DFT-PBEsol predicts that TiTaRu<sub>2</sub> (P4/mmm) (remark: without LO-TO splitting) has an ω<sub>max</sub>(Γ) of 276 cm-1.

PBE+D3(BJ) predicts that BiSbSeTe<sub>2</sub> (R3m) (remark: without LO-TO splitting) has an ω<sub>max</sub>(Γ) of 170 cm-1.

PET-MAD-S 1.6 (machine-learned potential) gives K<sub>4</sub>BePAs (R3m) (remark: without LO-TO splitting) an ω<sub>max</sub>(Γ) of 837 cm-1.

DFT-PBEsol predicts that ScInO<sub>3</sub> (R3c) (remark: without LO-TO splitting) has an ω<sub>max</sub>(Γ) of 629 cm-1.

DFT-PBE gives NbCoPb (F-43m) (remark: without LO-TO splitting) an ω<sub>max</sub>(Γ) of 232 cm-1.

PET-MAD-S 1.6 (machine-learned potential) predicts that Ti2HfCN2 (Imm2) (remark: without LO-TO splitting) has an ω<sub>max</sub>(Γ) of 640 cm-1.

PET-OMAD-S (machine-learned potential) gives Zr<sub>4</sub>CAs<sub>4</sub> (I4/mmm) (remark: without LO-TO splitting) an ω<sub>max</sub>(Γ) of 330 cm-1.

PET-MAD-S 1.6 (machine-learned potential) gives WGeSi (Cmmm) (remark: without LO-TO splitting) an ω<sub>max</sub>(Γ) of 393 cm-1.

DFT (LDA) gives MgCdZn2O4 (P3m1) (remark: without LO-TO splitting) an ω<sub>max</sub>(Γ) of 623 cm-1.

PET-OMat-S (machine-learned potential) gives TiFeB<sub>2</sub> (Pmn2<sub>1</sub>) (remark: not the ground state; without LO-TO splitting) an ω<sub>max</sub>(Γ) of 803 cm-1.

DFT-PBE predicts that Fe<sub>2</sub>PtNi<sub>9</sub> (P-3m1) (remark: without LO-TO splitting) has an ω<sub>max</sub>(Γ) of 279 cm-1.

DFT-PBE gives BaSrF<sub>4</sub> (R-3m) (remark: without LO-TO splitting) an ω<sub>max</sub>(Γ) of 290 cm-1.